Simulation summary

InGaYP3 in P63mc / PBEsol / volume per atom: 25 A^3/atom
Cu2Ag5 in C2/m, #12 / r2SCAN+rVV10 / volume per atom: 15 A^3/atom
Zr6WPt in I4/mmm, #139, -0.8% uniaxial strain along [110] / r2SCAN+SOC / volume per atom: 21 A^3/atom
YSc3In2N6 in P2/m / SevenNet-0+D3(BJ) (machine-learned potential) / volume per atom: 12 A^3/atom